Computed values

reaction Zr(CH3CH(CH2)CH3)Cl3* → ZrCl3* + CH3CH(CH2)CH3* on D023-ZrAl3(110)
functional: non-spin-polarized r2SCAN+rVV10//rev-vdW-DF2
remark: the same calculation in rev-vdW-DF2 missed its lab check; these minima needn't be the lowest
activation barrier of the forward step, referenced to the local minimum just before the saddle point: 0.613 eV
reverse barrier from the local minimum just after the transition state: -0.007 eV

NHN* → NH* + N* on Ir(100)
functional: non-spin-polarized r2SCAN+rVV10//rev-vdW-DF2 in VASP
remark: the same calculation in rev-vdW-DF2 missed its lab check; these minima needn't be the lowest
activation barrier of the forward step, referenced to the local minimum just before the saddle point: 0.561 eV
reverse barrier from the local minimum just after the transition state: 0.767 eV

reaction CHOH* → CH* + OH* on η2-CuAl(001)
functional: non-spin-polarized r2SCAN+rVV10//rev-vdW-DF2 in VASP
remark: the same calculation in rev-vdW-DF2 missed its lab check; these minima needn't be the lowest
activation barrier of the forward step, referenced to the local minimum just before the saddle point: 0.223 eV
reverse barrier from the local minimum just after the transition state: 1.498 eV